{"compound": "CuScO2", "space_group": "P4/mmm", "method": "LAK", "remark": "doubtful: it includes the strain energy of another functional's geometry", "formation energy per atom [eV atom⁻¹]": -2.05}
{"compound": "Pt₂TiCu₉ intermetallic", "space_group": "P4/mmm, no. 123", "method": "PW91", "formation energy per atom [eV atom⁻¹]": -0.08}
{"compound": "Cd₄SSeTe₂", "space_group": "Pm, no. 6", "method": "DFT-LDA", "remark": "doubtful: it includes the strain energy of another functional's geometry", "formation energy per atom [eV atom⁻¹]": -0.34}
{"compound": "CrTiCN", "space_group": "R3m, no. 160", "method": "revPBE", "remark": "not the ground state; doubtful: it includes the strain energy of another functional's geometry", "formation energy per atom [eV atom⁻¹]": -0.63}
{"compound": "TaNbCN", "space_group": "P4/mmm, no. 123", "method": "DFT (PBE)", "formation energy per atom [eV atom⁻¹]": -0.78}
{"compound": "ordered Ta₀.₅Nb₀.₅N", "space_group": "P6̄, no. 174", "method": "PET-MAD-S 1.6 (machine-learned potential)", "formation energy per atom [eV atom⁻¹]": -1.29}
{"compound": "TaSi₄C₄Sn", "space_group": "R3m, no. 160", "method": "DFT-LDA", "remark": "doubtful: it includes the strain energy of another functional's geometry", "formation energy per atom [eV atom⁻¹]": 0.04}
{"compound": "barium lead zirconium oxide (BaPbZr₂O₆)", "space_group": "Pmm2, no. 25", "method": "r2SCAN meta-GGA", "remark": "doubtful: it includes the strain energy of another functional's geometry", "formation energy per atom [eV atom⁻¹]": -3.19}